{"formula": "L12 VIr3", "case": "monocrystalline with (110) top facet, current flow in the plane of that facet and normal to [001], zero surface specularity", "xc": "r²SCAN + a Boltzmann size-effect model", "remark": "not checked against measurements; its bulk resistivity comes from a calculation that missed its lab check", "electrical resistivity at T = 295 K for a square cross-section interconnect line with 5 nm width [μΩ·cm]": 33.4, "electrical resistivity at T = 295 K for a square cross-section interconnect line with 10 nm width [μΩ·cm]": 21.9, "electrical resistivity at T = 295 K for a square cross-section interconnect line with 20 nm width [μΩ·cm]": 16.1}
{"formula": "MgAl2", "sg": "I4_1/amd", "case": "no grain boundaries, completely diffuse surface scattering, orientation average", "xc": "RPBE + a Boltzmann size-effect model", "remark": "not checked against measurements; its bulk resistivity comes from a calculation that missed its lab check", "electrical resistivity at T = 295 K for a square cross-section interconnect line with 5 nm width [μΩ·cm]": 21.6, "electrical resistivity at T = 295 K for a square cross-section interconnect line with 10 nm width [μΩ·cm]": 14.0, "electrical resistivity at T = 295 K for a square cross-section interconnect line with 20 nm width [μΩ·cm]": 10.1, "electrical resistivity at T = 295 K for a square cross-section interconnect line with 50 nm width [μΩ·cm]": 7.84}
{"formula": "C49 hafnium disilicide", "case": "no grain boundaries, completely diffuse surface scattering, orientation average", "xc": "PBEsol + a Boltzmann size-effect model", "remark": "not checked against measurements; its bulk resistivity comes from a calculation that missed its lab check", "electrical resistivity at T = 295 K for a square cross-section interconnect line with 5 nm width [μΩ·cm]": 73.6, "electrical resistivity at T = 295 K for a square cross-section interconnect line with 10 nm width [μΩ·cm]": 46.5, "electrical resistivity at T = 295 K for a square cross-section interconnect line with 20 nm width [μΩ·cm]": 32.6, "electrical resistivity at T = 295 K for a square cross-section interconnect line with 50 nm width [μΩ·cm]": 24.3}
{"formula": "Ni2B", "sg": "I4/mcm", "case": "averaged over orientations, single crystal with fully diffuse surfaces", "xc": "RPBE + a Boltzmann size-effect model", "remark": "not checked against measurements; its bulk resistivity comes from a calculation that missed its lab check", "electrical resistivity at T = 295 K for a square cross-section interconnect line with 5 nm width [μΩ·cm]": 27.1, "electrical resistivity at T = 295 K for a square cross-section interconnect line with 10 nm width [μΩ·cm]": 18.2, "electrical resistivity at T = 295 K for a square cross-section interconnect line with 20 nm width [μΩ·cm]": 13.8, "electrical resistivity at T = 295 K for a square cross-section interconnect line with 50 nm width [μΩ·cm]": 11.2}